First-principles data

Crystal	Case	Theory	Remark	ε(+4/+3) − E_VBM, a-In2O3 [eV]
V_In with 2 added H near the a-HfO2/a-In2O3 interface	3.0 Å into the amorphous In2O3 from interface 1	DFT (r2SCAN)	one site in one model; one charge is only metastable; the glass itself may hold the carrier; includes a wider rearrangement of the stack; a broken-symmetry spin state; the same calculation in HSE06 missed its lab check	-0.20